{"formula": "pristine Pt(111) compared to a-SiO2 with a surface OH density of 4.1 per nm²", "case": "initial uptake of bis(tert-butylimido)bis(dimethylamido)molybdenum with no inhibitor, precursor at 10 Pa", "xc": "transition-state theory on rev-vdW-DF2//r2SCAN+rVV10 (no better than guessing on published processes)", "remark": "this method missed its lab check on sticking probabilities; first steps on ideal surfaces, not a film's selectivity; one patch of a glass that a learned potential made; the slab has a lower form; this approach missed its lab check on selectivity; uptake on Pt(111) may be too high; uptake on SiO2 may be too high", "base-10 logarithm of the uptake rate on Pt(111) relative to SiO2 at 150 °C": 0.0, "base-10 logarithm of the uptake rate on Pt(111) relative to SiO2 at 250 °C": 0.0, "base-10 logarithm of the uptake rate on Pt(111) relative to SiO2 at 350 °C": 0.0}